First-principles data

| Crystal | Symmetry | System | Functional | Remark | Result |
|---|---|---|---|---|---|
| the reaction N2O* → N2* + O* on Pt(111) | - | - | rev-vdW-DF2 | - | TS N···O distance (bond cleavage) 1.65 Å; magnitude of the imaginary frequency at the transition state in the rigid-slab approximation 496 1/cm; net atomic Bader charges summed over the adsorbate in the transition state -0.59 e; zero-point energy correction to the forward activation energy -0.07 eV |
| ZnO | - | Li–Ag complex (Li<sub>i</sub>–Ag<sub>Zn</sub>), charge 0, Cs symmetry, local vibrational mode: the 5th highest of 6, mostly of atoms other than the defect's Li, in a phonon gap | DFT (r2SCAN) | - | lesser of the fractional contributions to the mode kinetic energy from the 2 Zn neighbours 2.49 Å away from the Li of the defect 0.02 |
| bare Mo(110) | - | band of the rock of CH3 bonded to three Mo (the higher in wavenumber of 2 such; one mode per cell) at the reacting site after the step AlMe2(OiPr) → AlMe(OiPr)* + Me*, 1.1 nm² cell | r2SCAN+rVV10 | such values missed their lab check in r2SCAN+rVV10; the product may have lower forms | harmonic vibrational wavenumber ν̃ 599 1/cm; harmonic freq. (deuterated, H → D) 448 1/cm |
| a Si dangling bond (backed by one Ge, one O and one Si) near the interface of HfO2/SiO2 on Si0.75Ge0.25(001) strained to Si | - | 0.6 Å into the Si0.75Ge0.25 from interface 1, the upper (001) face of Si0.75Ge0.25 against SiO2, total charge 0, reaction: Si-H + H2S → Si-SH + H2 | HSE06 + transition-state theory with a kT/h prefactor | one path at one site in one model; the molecule starts bonded to another atom; an end point may not be fully relaxed; the reactants have a lower arrangement; not checked against measurements | decadic logarithm of the forward rate constant in 1/s, corrected for zero-point energy, at 125 °C -30.7; decadic logarithm of the forward rate constant in 1/s, corrected for zero-point energy, at 400 °C -12.6 |
| In on W's site in amorphous W64B20N16 | - | mean over sites | PBEsol on r2SCAN geometries | not checked against measurements; a learned potential made the glass; only 1 site gave a value; sites were chosen for an easy hop of the host's atom | vacancy binding energy, E<sub>b</sub>, with a neighbouring W vacancy (positive if attractive) 0.89 eV; migration energy for exchange with a neighbouring W vacancy 0.17 eV; difference in vacancy-mediated diffusion activation energy from W self-diffusion, taken as barrier difference less vacancy binding energy -1.42 eV |
| amorphous Al<sub>2</sub>O<sub>3</sub> sandwiched between TiN(001) electrodes | - | Ti atom (bonded to 1 H at 1.92 Å and 5 N at 2.04 to 2.16 Å; bonded to the added H; 1.9 Å into the electrode from the electrode's outer plane) at interstitial H (3.6 Å into the electrode from the electrode's outer plane) in a stack | r2SCAN ΔSCF | atoms' shifts narrowly missed their lab check; one small model of the interface; the stack has a lower, rebuilt form | defect-induced shift in the Ti 2p binding energy of the same atom -0.20 eV |
| bare TiN(100) modified by 3:1 Cl-for-N replacement (2.8/nm²) | - | recoil ejection of TiCl4 from the surface, outward normal recoil on the TiCl<sub>4</sub> moiety as a whole, bridging ligands shared with neighbours included, surface coordination 1 Ti-N/4 Cl-Ti, Ti 0.48 Å down from the highest atom, 0.71 nm² surface cell, 0 K | DFT (r2SCAN) | not checked against measurements | energy to remove a neutral TiCl<sub>4</sub> fragment to infinity without any relaxation 7.43 eV |
| Sn_5 supported on the 0.5 ML (2×1) phase of O chemisorbed in the threefold hollows of W(110) | - | without surface reaction | DFT (PBEsol) | the same calculation in r2SCAN+rVV10 missed its lab check; the flat form isn't level | E<sub>upright</sub>/heaped − E<sub>flat</sub> 0.75 eV |
| an isolated pair of neutral Hf and Hg atoms | - | lowest electronic state found, relative to the separate atoms | scalar-relativistic Hartree-Fock | not checked against measurements | interaction potential at an internuclear distance of 0.45 Å 7618.4 eV; interaction potential at an internuclear distance of 0.5 Å 5356.1 eV; interaction potential at an internuclear distance of 0.6 Å 2717.2 eV; interaction potential at an internuclear distance of 0.7 Å 1495.4 eV; interaction potential at an internuclear distance of 0.8 Å 861.5 eV; interaction potential at an internuclear distance of 0.9 Å 513.7 eV |
| reaction TaH3Cp2(g) + 6 SiH2I2(g) → TaSi2(s) + cyclo[CH(SiH3)CHCHCHCH](g) + 3 SiI4(g) + 5/3 CH3CCH(g) + 31/6 H2(g) | - | - | r2SCAN+rVV10//rev-vdW-DF2 | this method missed its lab check, putting depositions too far uphill | reaction energy from total electronic energies 1.83 eV; free energy change of the reaction at 200 °C, 1 bar of each gas -0.35 eV; free energy change of the reaction at 300 °C, 1 bar of each gas -0.78 eV; free energy change of the reaction at 400 °C, 1 bar of each gas -1.21 eV |
| layered hexagonal (held flat) AlN with Ca on 2.08% of the cation sites and O on 2.08% of the anion sites | - | stress-free, one quasi-random Al47CaN47O cell | r2SCAN+rVV10 | - | volume per cation 19.62 Å^3; ratio of lattice constants c/a 1.261 |
| rutile GeO<sub>2</sub> | #136 | Tc substitutional on Ge, charge +1, spin 1, about C2h symmetry, nucleus: O with 3 Ge at 1.88 to 1.91 Å, 3.45 Å from the atom with the most spin, mean of 4 alike | r2SCAN on HSE06 geometries | the ground state is unsure; in a test radical the isotropic part was over 25% off the all-electron value | ¹⁷O isotropic hyperfine coupling constant -4.49 MHz; anisotropic part b of the ¹⁷O hyperfine interaction (A∥ = a<sub>iso</sub> + 2b) -0.69 MHz |
| monoclinic HfO2(010) between Mo(110) electrodes with 5.6 more O per nm² | - | Mo atom (bonded to 1 O at 2.03 Å, 8 Mo at 2.51 to 3.23 Å and 1 Y at 3.56 Å; bonded to the added Y; in the electrode's outer plane) at Y on Hf's site (3.0 Å into the monoclinic HfO2(010) from the electrode's outer plane) in a stack | r2SCAN ΔSCF | atoms' shifts narrowly missed their lab check; one small model of the interface; atoms move off their sites | Fermi-level-referenced Mo 3d5/2 binding energy (calibrated with one measured line) 227.89 eV; Mo 3d CLS vs. the average BE in the defect-free electrode interior -0.24 eV |
| chlorinated α-Al<sub>2</sub>O<sub>3</sub>(0001) (5.1 terminal Cl/nm², 5.1 bridging OH/nm²) | - | O atom (in C4H10AlO; bonded to C and Al, and to Al of the surface) of the adsorbed product of the step O-H* + AlMe2(OiPr) → O-AlMe(OiPr)* + CH4, θ = 0.73 nm⁻² | PBEsol ΔSCF on r2SCAN+rVV10 geometries | not checked against measurements; the product may have lower forms | O 1s XPS chemical shift vs. the O atom bonded to C and Al in gas-phase dimethylaluminium isopropoxide (DMAI) 1.74 eV |
| oxidation of the Si–Si bond in the silicon cluster model SiF<sub>3</sub>-SiH<sub>2</sub>F by HO<sub>2</sub>⁻ in aqueous solution | - | explicit solvation by 3 extra waters, 1 molar etchant, oxidation in more than one elementary step | LC-ωPBE-D3(BJ)/SMD//B3LYP-D4 | this method missed its lab check; the change with temperature is unreliable | decadic logarithm of the Eyring–Polanyi rate per bond in s⁻¹ at 80 °C with etchant at 1 mol dm⁻³ 2.7 |
| Si<sub>3</sub>N<sub>4</sub>/Si(001) interface | - | N atom (bonded to 3 Si at 1.75 to 1.77 Å; 2.2 Å from the defect's centre; 4.4 Å into the amorphous Si3N4 from the interface) at interstitial H (charge -1; 4.6 Å into the amorphous Si3N4 from the interface) in a stack | hybrid DFT (HSE06) | one small model of the interface | ground-state IAO charge of N -1.09 e |
| amorphous Ga-Zn-O with Ga:Zn = 1:5 | - | Zn atom (bonded to 4 O; to 5 O without the defect; 2.40 Å from the defect) at an O vacancy holding one H (charge +1; as H on metal; the missing O was bonded to 5 Zn; nearest metals Zn at 2.1 Å, Zn at 2.1 Å, Zn at 2.4 Å, Zn at 2.4 Å and Zn at 2.8 Å) | LAK on r2SCAN geometries | such values missed their lab check; a learned potential made the glass | ⁶⁷Zn quadrupole coupling constant (C_Q) -23.1 MHz |
| InGaZnO<sub>4</sub> in a low-density amorphous state at 5.53 g/cm³ | - | O atom (neighbours Ga at 1.83 Å (which has 4 O), Ga at 1.85 Å (4 O), Zn at 2.06 Å (4 O)), sample 8, generated by quenching, no defect introduced, smeared by 1 eV, energy axis anchored to the peak position measured for ZnO | r2SCAN with a full core hole | such values missed their lab check; a learned potential made the glass | O K-edge absorption onset at a cross section of 0.25 Mb 532.47 eV; E<sub>centroid</sub> (O K-edge XAS, 528–548 eV) 538.74 eV; E<sub>peak</sub> (O K-edge XAS, peak 1 of 3) 534.5 eV; O K-edge absorption peak energy (2nd of 3 peaks) 537.7 eV; energy position of peak 3 of 3 in the O K-edge absorption spectrum 543.2 eV |
| α-cristobalite SiO<sub>2</sub>(101) with a single-silanol density of 4.9 nm⁻² | - | band of the O-H stretch of hydrogen-bonded OH bonded to Si (the higher in wavenumber of 2 such; one mode per cell) at the reacting site after the step O-H* + SiMe3(NC4H8) → O-SiMe2(NC4H8)* + CH4, cell covering 1.6 square nanometres | r2SCAN+rVV10 | such values missed their lab check in r2SCAN+rVV10; the product may have lower forms; rough for a hydrogen-bonded group | fundamental frequency in the Morse oscillator model 3330 1/cm |
| HF/HCl attack on the Si–O bond of Si(NH<sub>2</sub>)<sub>3</sub>–OSiH<sub>3</sub> (SiON cluster model) in water | - | 3 extra explicit H2O, [preassociated etchant] = 1 M, associative mechanism | PBE0-D3(BJ)/SMD//B3LYP-D4 | this method missed its lab check; the change with temperature is unreliable; probably overstates the barrier, as another protonated group would leave first | per-bond log10 TST rate (rate in s⁻¹) for 1 M preassociated etchant at T = 80 °C -1.9 |
| beta-Ga<sub>2</sub>O<sub>3</sub> | #12 | Pb substitutional on Ga, 6-fold O-coordinated Ga site, mean distance 2.00 Å, total magnetic moment 0 μB for q = +1 and 1 μB for q = 0 | DFT (r2SCAN) | one charge is never the lowest (negative U); such values missed their lab check | reorganisation energy λ for q = +1, starting at the q = 0 equilibrium geometry 1.11 eV; mean number of phonons emitted (Huang–Rhys factor) on relaxing in charge state +1 from the charge 0 geometry 26; effective phonon frequency ħΩ for charge state +1 in the +1/0 configuration coordinate diagram 37 meV; effective phonon frequency ħΩ for charge state 0 in the +1/0 configuration coordinate diagram 32 meV |
| W_3/m-HfO<sub>2</sub>(-111) with 2.3 terminal OH/nm² and 2.3 bridging OH/nm² | - | minimum-energy surface-parallel geometry | r2SCAN+rVV10 | - | shortest W-W internuclear distance in the cluster 2.27 Å; shortest adsorbate–O(surface) distance 2.06 Å; Bader net charge on the supported cluster (positive = electron-deficient) 0.58 e; Hirshfeld-partitioned net spin moment on the supported cluster 0.1 μB; E<sub>adh</sub>, frozen free-cluster reference (positive = bound) 5.38 eV |
| MgO | Fm-3m | Ti on Mg's site next to a vacancy of O, charge 0, spin 1, about C4v symmetry, nucleus: Mg with 5 O at 2.09 to 2.11 Å, 4.08 Å from the atom with the most spin | hybrid DFT (HSE06) | the isotropic part lacks core polarization | principal value of A(²⁵Mg) with the lowest magnitude 4.25 MHz; intermediate-magnitude principal value of the ²⁵Mg hyperfine tensor 4.25 MHz; magnesium-25 hyperfine interaction along the principal axis of strongest coupling 4.79 MHz |
| the aqueous cleavage of the Si-C bond of Si(OH)2-CH2 in the ring Si(OH)2CH2(SiH2CH2) (a cluster model of SiC or SiCO) by OH⁻ | - | 3 further explicit waters, etchant at 1 mol/L, associative path | ωB97M-V/SMD//B3LYP-D4 | this method missed its lab check | Gibbs free energy of association of the separated reactants into the reactant complex at 25 °C -1.7 kJ mol⁻¹; Gibbs energy of activation Δ‡G for TS1 measured from the isolated reactants (formation of the Si-O bond, 25 °C) 45.0 kJ mol⁻¹; ΔG of the adduct intermediate with respect to the separate reactants at 25 °C 26.4 kJ mol⁻¹; G(TS2) − ΣG(isolated reactants) for Si–C bond breaking with H transfer at 25 °C 40.7 kJ mol⁻¹; ΔG of the product complex vs. separated reactants (25 °C) -166.4 kJ mol⁻¹ |
| monoclinic As<sub>2</sub>Se<sub>3</sub> | - | Li interstitial defect, at the chemical-potential limit giving the lowest formation energy, Δμ(Li) = -2.1 eV (elemental reference) | r2SCAN+rVV10 with HSE06 band edges | a lower state may be missing; not checked against measurements | energy of formation for net charge +1 with the electron chemical potential at the VBM -0.58 eV; midgap formation energy 0.42 eV |
| a-In–Ga–Zn–O with cation ratio In:Ga:Zn = 3:2:1 | - | O atom (bonded to 1 In, 1 Ga and 1 Zn at 1.84 to 2.05 Å), quenched, defect-free, sample ID 6 | r2SCAN with semicore states | such values missed their lab check; a learned potential made the glass | nuclear quadrupole coupling constant C_Q of ¹⁷O 5.33 MHz |
| adsorbate-free Ru(0001) | - | band of the wag of H bonded to B and Ru (the lower in wavenumber of 2 such; one mode per cell) at the reacting site after the step BH3 → BH2* + H*, cell covering 1.0 square nanometres | rev-vdW-DF2 | not checked against measurements; the product may have lower forms | infrared intensity per cell for polarization perpendicular to the surface 0.0 km/mol |
| amorphous Al2O3 on amorphous SiO2 | - | O atom (bonded to 1 Si at 1.68 Å and 2 Al at 1.89 to 1.91 Å; 2.6 Å from the defect's centre; 0.2 Å into the amorphous SiO2 from the interface) at an O vacancy with added H (charge +1; 1.1 Å into the amorphous Al2O3 from the interface) in a stack | PBEsol ΔSCF on HSE06 geometries | atoms' shifts narrowly missed their lab check; one small model of the interface; includes this model's interface dipole | ΔBE(O 1s) vs. the interior mean of defect-free amorphous Al<sub>2</sub>O<sub>3</sub> 1.25 eV; initial-state component of the O 1s binding-energy shift, referenced to the average peak position inside the pristine a-Al<sub>2</sub>O<sub>3</sub> 1.18 eV; final-state relaxation component of the oxygen 1s photoemission shift from the average line inside the amorphous Al<sub>2</sub>O<sub>3</sub> before the defect is introduced 0.07 eV |
| A-type La<sub>2</sub>O<sub>3</sub> | - | Ge–F complex (Ge<sub>La</sub>–F<sub>O</sub>), charge -1, spin 1/2, on the O site with 4 La at a mean 2.39 Å, about C1 symmetry, nucleus: O with 1 Ge at 1.99 Å and 5 La at 2.63 to 2.96 Å, 1.99 Å from the atom with the most spin | r2SCAN on HSE06 geometries | this charge is never the stable one | nuclear quadrupole coupling constant of ¹⁷O -3.34 MHz; net spin within the atom's Voronoi cell 0.058 electrons |
| glassy Na<sub>2</sub>Si<sub>2</sub>O<sub>5</sub> | - | one triplet O2 molecule, most favorable site in one cell, center to nearest glass atom 2.8 Å before insertion, shortest contact after insertion 2.62 Å for O–Na | rev-vdW-DF2 on r2SCAN+rVV10 geometries | not checked against measurements; a learned potential made the glass; the search can miss sites where the gas takes an electron or reacts | incorporation energy E<sub>inc</sub> (free-gas reference, negative means bound) -0.13 eV |
| Nb<sub>2</sub>N | #162 | Mg interstitial defect | PBEsol on r2SCAN geometries | not checked against measurements | solution energy of Mg relative to bulk Mg 6.78 eV |
| TiF<sub>4</sub>* on Si-terminated C54-TiSi<sub>2</sub>(111) precovered by Cl* at 10.3 nm⁻² | - | 1.36 nm² of surface per periodic cell | rev-vdW-DF2 | the surface itself rearranges; the layer rearranges into a lower form than its reference; may include a further rebuilding of the surface | total net Bader charge summed over the adsorbate atoms -0.04 e; ΔWF on adsorption 0.12 eV; highest harmonic wavenumber of the adsorbate 765 1/cm |